Q: What does HSE06 give for orthorhombic BaSi [Cmcm] (remark: doubtful)?
A: The mean Fermi velocity ⟨vF⟩ is 3.351 10⁵ m/s.